Formula; Space group; Theory; Result
Hf3TiSb2P2; P3m1; r²SCAN; "elastic modulus c11 191 GPa; elastic modulus c12 79.2 GPa; elastic modulus c13 95.0 GPa; elastic modulus c33 215 GPa; elastic modulus c44 117 GPa; elastic modulus c14 4.5 GPa"
yttrium hafnium phosphide (YHf2P3); Immm, #71; r²SCAN; "elastic modulus c11 230 GPa; elastic modulus c12 36.6 GPa; elastic modulus c13 123 GPa; elastic modulus c22 308 GPa; elastic modulus c23 36.7 GPa; elastic modulus c33 231 GPa"
LiBS2O8; Pc, #7; r²SCAN; "elastic modulus c11 65.0 GPa; elastic modulus c12 8.9 GPa; elastic modulus c13 21.0 GPa; elastic modulus c22 46.9 GPa; elastic modulus c23 31.9 GPa; elastic modulus c33 93.3 GPa"
CsVO(PO4); P212121; r2SCAN+U; "elastic modulus c11 39.6 GPa; elastic modulus c12 17.9 GPa; elastic modulus c13 12.2 GPa; elastic modulus c22 44.6 GPa; elastic modulus c23 32.1 GPa; elastic modulus c33 55.1 GPa"